First-principles data

| Compound | System | Method | Remark | Result |
|---|---|---|---|---|
| CH₃CH(CH₃)O* dissociation to CH₃CHCH₃* and O* on C54-phase TiSi₂(131) with mixed Si/Ti termination (indexed with a < b < c) | - | r²SCAN+rVV10//rev-vdW-DF2 | not checked against measurements | energy change of the surface reaction, each species adsorbed on its own -1.08 eV |
| reaction MoCp(NO)* → Mo(NO)* + (Cp)* on Mo(111) | - | RPBE//rev-vdW-DF2 | this method puts whole depositions too far uphill | energy change of the surface reaction, each species adsorbed on its own -0.18 eV |
| the reaction CHN(CH)CH2CH2N* → CHN(CH)CH2CHN* + H* on Co/Si-terminated CoSi2(110) | - | rev-vdW-DF2 | not checked against measurements | energy change of the surface reaction, each species adsorbed on its own 0.90 eV |
| the reaction SiF2CH3* → SiFCH3* + F* on Pt(111) | - | rev-vdW-DF2 | not checked against measurements | energy change of the surface reaction, each species adsorbed on its own 1.49 eV |
| HfSiO₄ in the amorphous state | reaction Si-O + HBr → Si-Br + H-O of one molecule with one Si-O bond, a single typical 1.62 Å bond between the attacked Si (bound to 4 O) and the leaving O (bound to 2 Si, bond angle 138°) | r²SCAN+rVV10 | this method missed its lab check on reaction energies; a learned potential made the glass; other bonds change too; the search is unsure in glasses with a metal | reaction energy ΔE referenced to the isolated molecule and the bare glass, negative if favorable 0.69 eV |
| Si(100)-(2×1):F with one F on each dimer atom | etch step (*Ge)(*Si)(*SiF)SiF + F(g) → Si-F-Si, with the radical bridging the two atoms whose bond has parted (F• breaking the Si-Si dimer bond; Ge in place of one of the site's Si neighbours), A = 1.18 nm² per surface cell | RPBE//r²SCAN+rVV10 | not checked against measurements; the product isn't quite the equation's | lowest reaction energy found among the sites, separated reactants to product -3.57 eV |
| amorphous SiBCN with 8% H (modelled as Si28B24N54C8H10) | reaction B-N + HBr → B-Br + H-N of one molecule with one B-N bond, at one 1.45 Å bond picked for a low transition state, with the attacked B bonded to 3 N, and the leaving N to 1 H and 2 B at angles of 104° and 118° to the bond | rev-vdW-DF2 on r²SCAN+rVV10 geometries | the same calculation in r2SCAN+rVV10 missed its lab check on reaction energies; the glass is a bond-switching model; this glass's gap and easiest reactions may be those of defects; the molecule splits at another bond first; the attacked bond doesn't fully break | reaction energy ΔE referenced to the isolated molecule and the bare glass, negative if favorable -1.52 eV |
| reaction ZrCp2Cl2* + AlH3* → ZrCp2Cl* + AlH3Cl* on Al-terminated D023-ZrAl3(110) | - | optB88-vdW//rev-vdW-DF2 | this method puts whole depositions too far uphill | energy change of the surface reaction, each species adsorbed on its own -0.14 eV |
| β-Si₃N₄(0001) with surface group densities of 6.0 nm⁻² for NH₂ and 6.0 nm⁻² for NH | etch step (*N)2(*NH)SiF + HF(g) + H2O(g) → (*N)2SiF2···*NH2 + H2O(g) (HF adding across the Si-N back bond (to *NH), with H2O as the proton's relay; biaxially strained by -4%), 1.38 nm² slab model | HSE06-D3(BJ)//r²SCAN+rVV10 with a ωB97M-V cluster correction | not checked against measurements; other bonds change too | energy of the separated products relative to the separated reactants 0.38 eV; energy change on forming the adsorbed products from the separated reactants 0.00 eV; desorption energy of the gas-phase product 0.38 eV |
| the reaction CH2CHNH2* → CHCHNH2* + H* on Al-terminated Ni2Al3(10-11) | - | optB88-vdW//rev-vdW-DF2 | not checked against measurements | energy change of the surface reaction, each species adsorbed on its own 0.13 eV |
| otherwise clean Ge(001)-2×1 | reaction Al(CH3)2* → AlCH3* + CH3* (decomposition of an adsorbed fragment; the group's CH3 moves to a surface Ge atom that is three or more bonds from its site, and its Al atom bonds to a surface Ge atom that is bonded to its site) at neighbouring atoms of two dimers in one row (Ge-Al(CH3)2 and Ge-CH3), 2.56 nm² cell | r²SCAN+rVV10 | not checked against measurements; the initial surface has a lower form; the surface rearranged as it relaxed | reaction energy to the product, at the best site found -0.51 eV |
| organosilicate glass (SiCOH) with one methyl group to each Si (modelled as Si22C22O33H66) | reaction Si-O + H2S → Si-SH + H-O of one molecule with one Si-O bond, lowest found in a search over such bonds | PBE0-D3(BJ) on r²SCAN+rVV10 geometries | the same calculation in r2SCAN+rVV10 missed its lab check on reaction energies; the glass is a bond-switching model | reaction energy ΔE referenced to the isolated molecule and the bare glass, negative if favorable -0.02 eV |
| CH₃OH* dissociation to CH₃O* and H* on the Rh(211) surface with 1.7 preadsorbed EtCp ligands per nm² | lateral cell area: 1.78 nm² | r²SCAN+rVV10//rev-vdW-DF2 | not checked against measurements; the slab's lower magnetic state isn't used | energy change of the surface reaction, each species adsorbed on its own -0.60 eV |
| hydroxylated monoclinic HfO2(-111), with 2.3 terminal OH, 2.3 bridging OH and 2.3 H2O per nm² | reaction O-H* + GaMe3 → O-GaMe2* + CH4 (first ligand exchange), 1.31 nm² cell | ωB97M-V//r²SCAN+rVV10 | not checked against measurements | overall reaction energy, from separated reactants to separated products -2.06 eV; reaction energy at the most stable site found, from separated reactants to separated products -2.23 eV; pre-desorption reaction energy, from separated reactants to adsorbed products -2.36 eV; product desorption energy 0.30 eV |
| the reaction Ti(CH3CH(CH3)O)* + H* → Ti* + CH3CH(CH3)OH* on Si/Ti-terminated Ti5Si3(0001) | - | rev-vdW-DF2 | this method puts whole depositions too far uphill; the program warned about an electronic state | energy change of the surface reaction, each species adsorbed on its own 2.49 eV |
| Si0.5Ge0.5(100)-(2×1), with one Cl on each dimer atom | etch step (*Si)GeCl3 + Cl2(g) → *SiCl + GeCl4(g) (Cl2 breaking the last Ge-Si back bond; once the site has reacted with 2 Cl2), at the Ge that starts bonded to Cl at 2.18, Cl at 2.18, Cl at 2.19, Cl at 2.77 and Si at 2.53 Å, whose 2.53 Å bond breaks, 1.22 nm² cell | rev-vdW-DF2//r²SCAN+rVV10 | not checked against measurements; includes the strain of a crowded layer; may include the relief of strain in an etched pit; one random arrangement of the alloy | energy of the separated products relative to the separated reactants -3.52 eV |